DFT results

According to B3LYP-D4/C-PCM with no outer waters, [In(C2H6O7P2)(H2O)4]⁺ in aqueous solution (octahedral, singlet, ligand bound by 2 phosphoryl O, protonated at alcohol O and phosphoryl O ×2; ligand, in any protonation state: 1-hydroxyethane-1,1-diphosphonate) has a shortest bond length from In to the ligand's phosphoryl O of 2.158 Å, a longest bond length from In to the ligand's phosphoryl O of 2.163 Å, a length of the shortest In–OH₂ bond of 2.206 Å and a greatest indium–oxygen bond length to an aqua ligand of 2.211 Å.